Calculated properties

Compound & Symmetry & Case & Theory & Result & lab value \\
\hline
K$_3$SrF$_5$ & P4/nmm, tetragonal & - & r2SCAN meta-GGA & density 3.16 g/cm³; energy above competing phases 54 meV/atom; cohesive energy 4.28 eV/atom & - \\
Cs$_4$NaInSn$_3$ & Cc, monoclinic & - & r2SCAN meta-GGA & density 4.03 g/cm³; energy above competing phases -14 meV/atom; cohesive energy 2.12 eV/atom & - \\
K$_3$LiSiO$_4$ & P2$_1$/c, monoclinic & - & r2SCAN meta-GGA & density 2.63 g/cm³; energy above competing phases -14 meV/atom; cohesive energy 4.57 eV/atom & - \\
perovskite MnVO3 & Pnma & - & r2SCAN meta-GGA & density 5.21 g/cm³; cohesive energy 5.64 eV/atom; states at Fermi level 0.26 per eV per atom & - \\
GaHfF$_7$ & P2$_1$/c, monoclinic & - & r2SCAN+rVV10 & density 5.90 g/cm³; energy above competing phases 11 meV/atom; cohesive energy 5.36 eV/atom & - \\
Cu$_4$CrSe$_5$ & P-3m1, trigonal & - & r2SCAN+rVV10 & density 6.03 g/cm³; energy above competing phases 33 meV/atom; cohesive energy 3.71 eV/atom; states at Fermi level 0.43 per eV per atom & - \\
Ta4B27 & P-3m1 & no spin & r2SCAN meta-GGA & density 6.41 g/cm³; cohesive energy 6.63 eV/atom; states at Fermi level 0.125 per eV per atom & - \\
CaVC & C2/m, monoclinic & - & r2SCAN meta-GGA & density 3.46 g/cm³; energy above competing phases 311 meV/atom; cohesive energy 4.91 eV/atom; states at Fermi level 0.30 per eV per atom & - \\
Ru3Pt3Ga & P3m1 & - & r2SCAN meta-GGA & density 15.84 g/cm³; energy above competing phases 52 meV/atom; cohesive energy 5.76 eV/atom; states at Fermi level 0.62 per eV per atom & - \\
ordered Sn$_{0.5}$Ge$_{0.5}$Se & Pmc2$_1$, orthorhombic & - & r2SCAN+rVV10 & density 5.73 g/cm³; energy above competing phases 21 meV/atom; cohesive energy 3.57 eV/atom & - \\
Zn$_3$ScN$_3$ & R-3, rhombohedral & - & r2SCAN meta-GGA & density 5.83 g/cm³; energy above competing phases 104 meV/atom; cohesive energy 3.80 eV/atom & - \\
Zn$_3$AlSb$_3$ & C2/c, monoclinic & - & r2SCAN+rVV10 & density 5.49 g/cm³; energy above competing phases 37 meV/atom; cohesive energy 2.52 eV/atom; states at Fermi level 0.00 per eV per atom & - \\
Sc$_2$Br$_3$ & C2/m, monoclinic & spin-restricted & r2SCAN+D4 & density 3.86 g/cm³ & - \\
Ru$_2$Cu$_4$Si & Cm, monoclinic & - & r2SCAN meta-GGA & density 9.48 g/cm³; energy above competing phases 50 meV/atom; cohesive energy 4.83 eV/atom; states at Fermi level 0.50 per eV per atom & - \\
Li$_2$IrTeSe$_5$ & Cmmm, orthorhombic & - & r2SCAN meta-GGA & density 5.94 g/cm³; energy above competing phases 242 meV/atom; cohesive energy 3.19 eV/atom; states at Fermi level 0.28 per eV per atom & - \\
RuNb$_2$O$_7$ & C2/m, monoclinic & - & r2SCAN+rVV10 & density 4.97 g/cm³; energy above competing phases 101 meV/atom; cohesive energy 6.34 eV/atom; states at Fermi level 0.14 per eV per atom & - \\
Pd4Ag2Hg8Cd4S3 & P-4m2 & - & r2SCAN+rVV10 & density 10.47 g/cm³; cohesive energy 2.38 eV/atom; states at Fermi level 0.224 per eV per atom & - \\
Nb$_4$W$_5$Bi & P4/m, tetragonal & - & r2SCAN meta-GGA & density 14.27 g/cm³; energy above competing phases 177 meV/atom; cohesive energy 6.67 eV/atom; states at Fermi level 0.48 per eV per atom & - \\
FeScTaO$_5$ & Cmc2$_1$, orthorhombic & - & r2SCAN+U & density 5.81 g/cm³; energy above competing phases 36 meV/atom & - \\
Fe$_2$O$_3$ & Cmc2$_1$, orthorhombic & - & r2SCAN+U & density 3.33 g/cm³; energy above competing phases 145 meV/atom & Fe2O3 (hematite, R-3c): density = 5200 kg/m³ (293 K) \\
erbium iron nitride (ErFe3N4) & No. 62 & non-spin-polarized & r2SCAN meta-GGA & density 7.90 g/cm³; states at Fermi level 0.737 per eV per atom & - \\
RuWO$_4$N & P-1, triclinic & - & r2SCAN+rVV10 & density 7.40 g/cm³; energy above competing phases 120 meV/atom; cohesive energy 5.95 eV/atom & - \\
AlGe$_4$N$_5$ & Cmc2$_1$, orthorhombic & - & r2SCAN meta-GGA & density 4.95 g/cm³; cohesive energy 4.61 eV/atom & - \\
Ga2Se2S & Cc & - & r2SCAN+rVV10 & density 4.62 g/cm³; energy above competing phases 2 meV/atom; cohesive energy 3.64 eV/atom & - \\